First-principles data

## silicon-rich hydrogenated amorphous silicon nitride (SiN:H) with 13% H (modelled as Si52N56H16), reaction Si-H + NH3 → Si-NH2 + H2 of one molecule with one Si-H bond, at one 1.48 Å bond picked for a low transition state, with the attacked Si bonded to 1 H and 3 N, and the leaving H to 1 Si, in the product
r2SCAN+rVV10 results
remark: the glass is a bond-switching model
distance from the attacked Si to the molecule's N: 1.71 Å